Computed values

strained cells' stresses (r²SCAN+rVV10) gives triclinic In3AsSe6 (P-1) a longitudinal modulus, as AMSET was given it of 41 GPa. strained cells' stresses (r²SCAN) gives Cd2SiS4 (I-42m) a longitudinal modulus, as AMSET was given it of 58 GPa. strained cells' stresses (r²SCAN+rVV10) gives rhombohedral ordered CdSe0.2S0.8 (R3m) a longitudinal modulus, as AMSET was given it of 82 GPa. strained cells' stresses (r²SCAN+rVV10) predicts that wurtzite-stannite HgCu2SiS4 has a longitudinal modulus, as AMSET was given it of 123 GPa. strained cells' stresses (r²SCAN) predicts that BiAlTeO6 (P312) has a longitudinal modulus, as AMSET was given it of 259 GPa. strained cells' stresses (r²SCAN+rVV10) gives rucklidgeite (Bi2PbTe4) a longitudinal modulus, as AMSET was given it of 62 GPa. strained cells' stresses (r²SCAN+rVV10) gives tetragonal Sr4As2O (I4/mmm) a longitudinal modulus, as AMSET was given it of 102 GPa. strained cells' stresses (r²SCAN+rVV10) gives rhombohedral ZnHgSeS (R3m) a longitudinal modulus, as AMSET was given it of 91 GPa. strained cells' stresses (r²SCAN+rVV10) predicts that chalcopyrite ZnSnP2 (I-42d) has a longitudinal modulus, as AMSET was given it of 134 GPa. strained cells' stresses (r²SCAN+rVV10) gives chalcopyrite BeSnAs2 (I-42d) a longitudinal modulus, as AMSET was given it of 132 GPa. strained cells' stresses (r²SCAN+U) predicts that cubic WLi2O4 (Fd-3m) (temperature: 600, bands: hse06, carriers: electrons, doping: 19) has a longitudinal modulus, as AMSET was given it of 124 GPa. strained cells' stresses (r²SCAN+rVV10) gives Zn5Se4S (R3m) a longitudinal modulus, as AMSET was given it of 111 GPa. r²SCAN predicts that cubic SnCa6O8 (Fm-3m) (temperature: 300, carriers: electrons, doping: 19) has a longitudinal modulus, as AMSET was given it of 202 GPa. strained cells' stresses (r²SCAN+rVV10) predicts that tetragonal ordered InAs0.5P0.5 (I-42d) has a longitudinal modulus, as AMSET was given it of 107 GPa. strained cells' stresses (r²SCAN+rVV10) gives tetragonal Al2BeSiN4 (I-42m) a longitudinal modulus, as AMSET was given it of 420 GPa. strained cells' stresses (r²SCAN+rVV10) gives tetragonal InZn2NaTe4 (I-42m) a longitudinal modulus, as AMSET was given it of 53 GPa.